Simulation summary

CAM-B3LYP run on In2Ga2PAs3 in P3m1, uniaxial strain ∥ [0001]: +2.4% finished: theoretical smallest direct gap = 2.543 eV, energy relative to the unstrained cell = 6.364 meV/atom, uniaxial stress, positive in tension = 3.405 GPa
GGA-PBEsol run on Ni4GaGe3 in Im-3m finished: energy of formation = -0.19 eV/atom
MACE-MPA-0 (machine-learned potential) run on LiFePb2O6 in R3 finished: elastic constant C44 = 41.97 GPa, Poisson's ratio (Hill average) = 0.264, longitudinal speed of sound in a polycrystal = 4.430 km/s, transverse speed of sound in a polycrystal = 2.507 km/s, elastic Debye temperature = 355.8 K
HISS run on L12 MnNi3 in Pm-3m (remark: doubtful: the run may have ended in a false, metastable or unconverged electronic or spin state; without LO-TO splitting) finished: top optical phonon = 296 cm-1
optB88-vdW run on In8SnPb in C2/m finished: density of states within about 0.2 eV of the Fermi level = 0.444 states/eV per atom
HSE run on BeO2 in Pa-3, (001) in-plane biaxial strain of +2%, no out-of-plane cell relaxation finished: theoretical band gap = 6.37 eV
PET-OMAD-S (machine-learned potential) run on ordered GeS0.25Te0.75 in R-3m (remark: without LO-TO splitting) finished: top optical phonon = 202 cm-1
GGA-PBEsol run on LuO3 in Cmcm (remark: without LO-TO splitting) finished: top optical phonon = 1171 cm-1
r2SCAN+D3(BJ) run on Ba2InO3Br in P4/nmm, (001)-plane biaxial strain: -2% (remark: without LO-TO splitting) finished: top optical phonon = 582 cm-1
MACE-MPA-0 (machine-learned potential) run on ordered Na0.25K0.75Br in Cmmm finished: shear modulus (Hill average) = 7.83 GPa, Young's modulus (Hill average) = 20.15 GPa, highest zone-centre vibration of the computed cell = 144.5 cm⁻¹, Poisson's ratio (Hill average) = 0.287, longitudinal speed of sound in a polycrystal = 3.108 km/s, transverse speed of sound in a polycrystal = 1.699 km/s
GGA-PBEsol run on CaNiSi2 in P63/mmc finished: lowest optical phonon at the zone centre (negative if imaginary) = 91.53 cm⁻¹, resistivity from phonons at 300 K (in the basal plane) = 15.40 μΩ cm, resistivity from phonons at 300 K (along c) = 13.95 μΩ cm, electron-phonon coupling constant λ = 0.312, electrons' mean free path at 300 K = 10.11 nm
AM05 run on ordered ScSe0.5S0.5 in R-3m finished: density of states within about 0.2 eV of the Fermi level = 0.492 states/eV per atom, mean Fermi velocity = 4.137 10⁵ m/s
PET-OMAD-S (machine-learned potential) run on AgIn3As2Se2 in P-4m2 finished: lowest optical phonon at the zone centre (negative if imaginary) = 37.13 cm⁻¹, mean lattice thermal conductivity at 300 K = 2.784 W/(m K), lattice thermal conductivity across the c axis at 300 K = 3.112 W/(m K), lattice thermal conductivity along the c axis at 300 K = 2.129 W/(m K), mean lattice thermal conductivity at 300 K with a single isotope of each element = 2.793 W/(m K)
MACE-MPA-0 (machine-learned potential) run on Sc6InAgZn4 in I4/mmm finished: volume = 19.7 Å³/atom
HSE run on Zn6S2Te3Se in Cm finished: mean electron mass = 0.16 m_e
CHGNet 0.3.0 (machine-learned potential) run on Cs2MoOBr5 in I4mm finished: volume = 37.1 Å³/atom